* gas-phase reaction BBr3 → BBr2 + Br: r2SCAN-D4//PBE0-D3(BJ) (remark: not checked against measurements) reaction enthalpy Δ_rH at T = 298 K 397.9 kJ mol⁻¹
* ZrPtSi (#62), after r2SCAN structural relaxation, unit cell with b < a < c: LAK ρ₀λ product along a (constant mean free path approximation) 178 ×10⁻¹⁶ Ω m², b-axis ρ₀λ figure of merit in the constant-mean-free-path approximation 103 ×10⁻¹⁶ Ω m², (ρ₀λ)_c, constant mean free path 159 ×10⁻¹⁶ Ω m², ρ_0λ from the directionally averaged conductivity in the constant-mean-free-path approximation 139 ×10⁻¹⁶ Ω m²
* loss of one CH3CH(CH2)CH3 ligand from Al(CH3CH(CH2)CH3)2(Cp)* to give Al(CH3CH(CH2)CH3)(Cp)* and CH3CH(CH2)CH3* on the Al/Ir termination of IrAl(110): harmonic transition-state theory on r2SCAN+rVV10//rev-vdW-DF2 (remark: the same calculation in rev-vdW-DF2 missed its lab check on barriers) log10(k_f/s⁻¹) at 200 °C 9.0, log10(k_f/s⁻¹) at 300 °C 9.7, log10(k_f/s⁻¹) at 400 °C 10.2, log10 of the reverse rate coefficient in s⁻¹ per surface site at 300 °C, for unit coverages of the reacting species 5.8, log10 of the reactive sticking probability at 300 °C 0.0
* NiSi (#62), suspended (001)-oriented film, 0.84 nm in thickness,, 12-atomic-layer slab, both surfaces Si-terminated, unrelaxed spacing of 0.59 Å to the subsurface Ni layer, ordered H adlayer (5.9 atoms/nm²) on the top surface, T = 300 K, transport along [010]: PBEsol on rescaled r2SCAN geometries (remark: not checked against measurements; for the clean film: a slightly lower magnetic state may exist) ballistic conductance normalised by that of the bare film for the same transport direction 0.849